First-principles data

- orthorhombic Li2Ag2TiSe4 (C222, #21): DFT-r2SCAN (remark: without LO-TO splitting) ω_max(Γ) 335 cm^-1
- tetragonal Li2YLuS4 (I-4m2, #119): SCAN mean atomic volume 19.8 A^3/atom
- cubic Ta2NbPt (Fm-3m, #225): rev-vdW-DF2 (remark: without LO-TO splitting) ω_max(Γ) 228 cm^-1
- tetragonal Ta5W (P4/mmm, #123): HISS mean atomic volume 17.7 A^3/atom
- monoclinic Sn3Ge3SeSTe4 (Cm, #8): optPBE-vdW (remark: doubtful: the cells may differ in a second way, such as a distortion that only some of them made, so their differences needn't come from the stated change) energy of mixing ΔE_mix (reference states: Sn3Ge3Se2Te4 and Sn3Ge3S2Te4, both in space group Cm) 1.201 meV atom⁻¹
- monoclinic GdSbO4 (P2/c, #13): DFT-PBEsol total magnetic moment per atom 1.17 μB/atom
- Mg4RhCu (I422), +6.75% shear strain between [110] and [001]: DFT (LDA) DOS near E_F (about ±0.2 eV) 0.274 states/eV per atom
- cubic double perovskite Ba2ZnWO6, +3.6% biaxial (110) strain at constant perpendicular cell length: r²SCAN+SOC strain-induced change in total energy 32.43 meV atom⁻¹, mean in-plane stress σ_∥ (positive = tensile) 9.786 GPa